PBEsol gives tetragonal (P42/nmc) ZrO2 with Sn on 6.25% of the cation sites (clamped to the polar phase's (111) plane at -2% biaxial strain, in its own lowest orientation, one quasi-random Zr30Sn2O64 cell) (remark: the same calculation in r2SCAN+rVV10 missed its lab check; the tetragonal cell has distorted in this method) a relative energy (polar Pca2_1 film = 0) of -2.5 meV per formula unit.
PBEsol gives polar orthorhombic (Pca21) ZrO2 with La on 6.25% of the cation sites and compensating vacancies on 1.56% of the O sites (clamped to the polar phase's (001) plane at +3% biaxial strain, in its own lowest orientation, one quasi-random Zr30La2O63 cell) (remark: not checked against measurements) a relative energy (polar Pca2_1 film = 0) of -22.1 meV per formula unit.
PBEsol gives the monoclinic polymorph of Hf0.5Zr0.5O2 (space group P21/c) (in-plane lattice fixed to the polar phase's (101) plane at +3% biaxial strain, most stable orientation of this phase, one Hf16Zr16O64 special quasirandom structure) (remark: not checked against measurements) a relative energy (polar Pca2_1 film = 0) of -59.7 meV per formula unit.
r2SCAN+rVV10 gives N-doped tetragonal (P42/nmc) ZrO2 with N on 3.12% of anion sites and charge-compensating O vacancies on 1.56% of O sites (in-plane lattice fixed to that of the (111)-oriented polar phase under 0% biaxial strain, own lowest-energy orientation, Zr32O61N2 supercell) (remark: this method missed its lab check) a relative energy (polar Pca2_1 film = 0) of 10.9 meV per formula unit.
PBEsol gives tetragonal (P42/nmc) HfO2:Y with Y at a cation-site fraction of 6.25% and compensating V_O at an O-site fraction of 1.56% (in-plane lattice fixed to the polar phase's (111) plane at +3% biaxial strain, most stable orientation of this phase, one Hf30Y2O63 special quasirandom structure) (remark: the same calculation in r2SCAN+rVV10 missed its lab check; the tetragonal cell is distorted, and is tetragonal only on average) a relative energy (polar Pca2_1 film = 0) of -8.8 meV per formula unit.
PBEsol gives antipolar orthorhombic (Pbca) ZrO2 with Ga on 6.25% of the cation sites and compensating vacancies on 1.56% of the O sites (clamped to the polar phase's (001) plane at +1% biaxial strain, in its own lowest orientation, one quasi-random Zr30Ga2O63 cell) (remark: not checked against measurements) a relative energy (polar Pca2_1 film = 0) of 3.2 meV per formula unit.
r2SCAN+rVV10 gives ZrO2 in the antipolar Pbca structure with a cation-site Ce doping level of 6.25% (in-plane lattice fixed to the polar phase's (111) plane at +1% biaxial strain, most stable orientation of this phase, one Zr30Ce2O64 special quasirandom structure) (remark: not checked against measurements) a relative energy (polar Pca2_1 film = 0) of -6.6 meV per formula unit.
LDA predicts that ZrO2 (T phase, P42/nmc symmetry) (+2% biaxial strain relative to the polar phase's (101) plane, lowest-energy orientation for this phase) (remark: the same calculation in r2SCAN+rVV10 missed its lab check) has a relative energy (polar Pca2_1 film = 0) of 6.9 meV per formula unit.